DFT results

O⁻ production by DEA to gas-phase RhOBr with RhBr as the neutral fragment; B2GP-PLYP-D3(BJ)//ωB97X-D3(BJ) (remark: not checked against measurements); 0 K thermochemical limit for the reaction: 2.66 eV
monoclinic HfO<sub>2</sub>(-111) fluorinated to 18.3 F atoms/nm², Mo atom (bonded to 6 C) of intact adsorbed Mo(CO)6, adsorbed at a surface density of 0.76 × 10¹⁴ per cm²; r²SCAN ΔSCF on r²SCAN+rVV10 geometries (remark: its lab check passed, but had no case like this; the surface is metastable, as it has a lower form; its calibration, in a metal, may not carry over; a bond of the surface opens; less sure for a transition metal in a compound); Mo 3d5/2 XPS peak position on a binding-energy scale zeroed at the adsorbate-free surface's vacuum level and calibrated with one measured line: 234.75 eV
splitting of surface-bound Al(CH<sub>3</sub>) into one aluminum adatom and adsorbed CH<sub>3</sub> on the (111) face of copper; harmonic transition-state theory on RPBE//rev-vdW-DF2; log10 of the forward rate constant in s⁻¹ at 200 °C: -6.4; log10 of the forward rate constant in s⁻¹ at 300 °C: -3.1; log10 of the forward rate constant in s⁻¹ at 400 °C: -0.8; log10 of the reverse rate coefficient in s⁻¹ per surface site at 300 °C, for unit coverages of the reacting species: 11.7
4H-SiC [P63mc], Be on C's site, on the quasi-cubic site of C, net spin 3 μB at charge +1 and 2 μB at charge 0; HISS (remark: one charge is never the lowest (negative U); the same atoms are lower as another defect; the spin is unsure; such values missed their lab check); relaxation energy in charge state +1, from the equilibrium geometry of charge state 0: 0.49 eV; HR factor, q = +1, starting at the q = 0 geometry: 7.5; effective mode energy in charge state +1, one-dimensional +1/0 configuration coordinate: 59 meV; relaxation energy in charge state 0, from the equilibrium geometry of charge state +1: 0.52 eV; HR factor, q = 0, starting at the q = +1 geometry: 7.5; effective mode energy in charge state 0, one-dimensional +1/0 configuration coordinate: 64 meV
amorphous multicomponent oxide with In, Ga and Zn cations in a mole ratio of 2:1:3, Zn atom (neighbours O at 1.89, 1.99, 2.02 and 2.04 Å; nearest metal In at 3.03 Å; 5.02 Å from the defect) at an O vacancy holding one H (charge 0; as H on metal; the missing O was bonded to 2 In and 2 Zn; nearest metals Zn at 1.9 Å, In at 2.0 Å, Zn at 2.0 Å, In at 2.5 Å and In at 3.5 Å); LAK on r²SCAN geometries (remark: not checked against measurements; a learned potential made the glass; it may ionize in a larger cell; the isotropic part lacks core polarization; this form is never the stable one in HSE06); isotropic value of the ⁶⁷Zn hyperfine A tensor: 25.6 MHz; principal ⁶⁷Zn hyperfine coupling constant of smallest magnitude: 24.6 MHz; ⁶⁷Zn hyperfine tensor eigenvalue of second-largest magnitude: 24.8 MHz; zinc-67 principal hyperfine parameter A of largest magnitude: 27.5 MHz
Al [Fm-3m], F-O pair (F off-centre on a vacant Al site and interstitial O), 108-site supercell, 2.67 Å apart, sharing no host neighbours, F beside 3 Al, O beside 3 Al; r2SCAN; relaxation volume change ΔV<sub>rel</sub> on pairing: -1.3 Å3; maximum displacement d<sub>max</sub> of the host atoms: 0.17 Å; F Bader charge: -1.04 e; closest F-Al contact: 1.94 Å; off-center displacement of F: 1.57 Å; O Bader charge: -1.75 e
iridium [Fm-3m, no. 225], B at a vacancy trap site, CN(B–Ir) = 5, incl. E<sub>f</sub>(vacancy), ref. rhombohedral α-B; r2SCAN (remark: not checked against measurements); energy of solution ΔE<sub>sol</sub> (ZPE not included): 1.47 eV
Ge(110) covered with hydrogen except at the reacting site, band of the antisymmetric Si-Cl stretch of Cl bonded to Si (one mode per cell) at the reacting site after the step SiH2Cl2(g) → SiHCl2* + H* (at two bonded surface atoms (bare Ge and bare Ge)), 1.4 nm² per periodic cell; rev-vdW-DF2 (remark: not checked against measurements; the product may have lower forms); out-of-plane IR intensity per cell: 0.0 km/mol
2H-tungsten(IV) selenide, Cl<sub>Se</sub>, 2H polytype, at the measured lattice, charge +1, atom: W with 1 Cl at 2.47 Å and 5 Se at 2.51 to 2.53 Å, 2.5 Å from the defect; r²SCAN ΔSCF (remark: such values missed their lab check, which had only other elements); ΔE<sub>B</sub>(W 4f) relative to the perfect crystal: 0.64 eV; initial-state component of the tungsten 4f XPS chemical shift, referenced to the defect-free host: 0.66 eV; ΔE<sub>B</sub>(W 4f) due to final-state effects (vs. the pristine host): -0.02 eV
cluster of 2 Mo atoms on Ag(111), most stable structure located, not reacted with the substrate; PBEsol (remark: the same calculation in r2SCAN+rVV10 missed its lab check); binding energy per atom relative to isolated adatoms (positive = bound): 1.87 eV; adatom detachment energy (one atom, final state an isolated adatom): 3.75 eV; energy per atom relative to the bulk metal: 3.00 eV; mean adsorption energy per atom relative to free atoms (positive = exothermic): 4.12 eV
the gas-phase dissociative ionization e⁻ + AlMe(NH2) → Al(NH2) + CH3⁺ + 2 e⁻; PBE0-D3(BJ)//ωB97X-D3(BJ) (remark: not checked against measurements); 0 K thermochemical limit for the reaction: 11.75 eV
Si–O bond cleavage in Si(OSiH<sub>3</sub>)(OH)<sub>2</sub>-OSiH<sub>3</sub> (a cluster model of SiO<sub>2</sub>) by HF together with H<sub>3</sub>O⁺ in aqueous solution, 3 extra explicit H2O, [preassociated etchant] = 1 M, associative alternative to the lowest-energy path found; PBE0-D3(BJ)/SMD//B3LYP-D4 (remark: this method missed its lab check); activation free energy at 25 °C (largest rise from the reactants or any earlier minimum): 72.4 kJ/mol
gas-phase reaction TiCl3(OEt) → TiCl2(OEt) + Cl; a collision-limit estimate on CCSD(T)//PBE0-D3(BJ) (remark: not checked against measurements); upper-limit estimate of log10(k<sub>∞</sub> / s⁻¹) at T = 200 °C: -25.6; upper-limit estimate of log10(k<sub>∞</sub> / s⁻¹) at T = 300 °C: -18.1; upper-limit estimate of log10(k<sub>∞</sub> / s⁻¹) at T = 400 °C: -12.9
reaction Mo(CH2CHCHCH2)3(g) + 3/2 (CH3)3CNH2(g) → Mo(s) + 3/2 CH3C(CH2)CH3(g) + 3 CH3CHCH2(g) + 3/2 CH3CN(g); r²SCAN+rVV10//rev-vdW-DF2 (remark: this method missed its lab check, putting depositions too far uphill); ΔE<sub>rxn</sub> (electronic): 0.94 eV; free energy of reaction, ΔG<sub>r</sub>, at 200 °C and a partial pressure of 1 bar for each gas: -2.65 eV; free energy of reaction, ΔG<sub>r</sub>, at 300 °C and a partial pressure of 1 bar for each gas: -3.33 eV; free energy of reaction, ΔG<sub>r</sub>, at 400 °C and a partial pressure of 1 bar for each gas: -4.01 eV
Si(110) covered with hydrogen except at the reacting site, band of the bend of SiH bonded to Ge and two Si (2 modes per cell) at the reacting site before the step Cl* + H* → HCl(g) (at two bonded surface atoms (Si-Cl and Ge-H)), 1.3 nm² per periodic cell; PBEsol (remark: not checked against measurements; rough, from few k-points); IR band intensity per simulation cell (sum over both field directions parallel to the surface): 630 km/mol
CH<sub>3</sub>N(CH<sub>2</sub>)CHCHN(CH<sub>2</sub>)CH<sub>3</sub>* ⟶ CH<sub>3</sub>N(CH<sub>2</sub>)CHCHN(CH<sub>2</sub>)CH<sub>2</sub>* + H* at the Ni-terminated (100) facet of δ-phase Ni<sub>2</sub>Si (lattice constants b < a < c); rev-vdW-DF2 (remark: this method missed its lab check); activation energy (E<sub>a</sub>) relative to the adsorbed reactant state: 1.12 eV